DFT results

| crystal | symmetry | functional | result |
|---|---|---|---|
| In$_{2}$Zn$_{2}$O$_{5}$ | R3m | r2SCAN | elastic modulus c$_{11}$ 236 GPa; elastic modulus c$_{12}$ 161 GPa; elastic modulus c$_{13}$ 96.1 GPa; elastic modulus c$_{33}$ 224 GPa; elastic modulus c$_{44}$ 47.2 GPa; elastic modulus c$_{14}$ 0.1 GPa |
| Cs2CoSiO4 | Cmc21 | r2SCAN+U and HSE06 | elastic modulus c$_{11}$ 104 GPa; elastic modulus c$_{12}$ 27.0 GPa; elastic modulus c$_{13}$ 21.6 GPa; elastic modulus c$_{22}$ 45.2 GPa; elastic modulus c$_{23}$ 27.4 GPa; elastic modulus c$_{33}$ 68.7 GPa |